{"compound": "fluorinated w-ZnO(0001) bearing 5.6 bridging F per nm²", "system": "etch step *ZnF + HCl(g) → *ZnF-Cl + H (on 1 F), where Cl is shared with Zn (HCl splitting its H-Cl bond), site Zn initially bonded to O (1.93 Å), O (1.93 Å), O (1.94 Å) and F (2.07 Å), 1.08 nm² cell", "method": "HSE06-D3(BJ)//r2SCAN+rVV10", "remark": "not checked against measurements; other bonds change too; the polar slab has an unscreened field", "energy of the same dissociation (from the separated reactants to its lowest product found, which may be bonded otherwise than in the equation) [eV]": -1.48}